First-principles data

We ran DFT (PBE) on Ti$_8$NiCu$_3$ in P4/mmm and found that its largest spin moment on one atom is 0.000 μB.

We ran DFT (PBEsol) on NdS in Fm-3m (+2.4% uniaxial strain along [001], other dimensions held) and found that its net moment is 1.84 μB/atom.

We ran revPBE on PdInSi in I4mm and found that its density of states within about 0.2 eV of the Fermi level is 0.414 states/eV per atom.

When Al$_2$PSb in P3m1 is calculated with r²SCAN+D4, the volume is 24.5 Å³/atom.

We ran DFT (PBE) on SrPbZrHfO$_6$ in I-4 and found that its calculated band gap is 3.44 eV.

When Fe$_3$N$_4$ in Fd-3m is calculated with LDA+U, the net moment is 0.71 μB/atom.

When Pb$_2$FeNbO$_6$ in P4/mmm is calculated with DFT (PBEsol), the net moment is 0.33 μB/atom.

When GeO2 (amorphous) is measured, the optical gap is 5.63 eV. We ran r2SCAN meta-GGA on β-quartz germania in P6$_2$22 and found that its calculated band gap is 4.03 eV.

We ran DFT (PBE) on Pb$_2$AsTaS$_6$ in C2/m and found that its energy of formation is -0.44 eV/atom.

We ran HSE06 hybrid DFT on Hf2N2O in C2/c (-1% biaxial strain in the (001) plane) and found that its calculated band gap is 3.24 eV.

We ran DFT (PBEsol) on CuZnS$_2$ in P3m1 and found that its lowest optical phonon at the zone centre (negative if imaginary) is 70.96 cm⁻¹.

When W$_2$TeO$_9$ in P4/mmm (-2% biaxial strain in the (001) plane) is calculated with r2SCAN meta-GGA, the lattice constant a is 3.715 Å, the lattice constant c is 11.38 Å, the density is 6.755 g/cm³, the mean distance to the nearest neighbour is 1.866 Å, the shortest distance from Te to its first shell of neighbours is 1.858 Å and the longest distance from Te to its first shell of neighbours is 1.882 Å.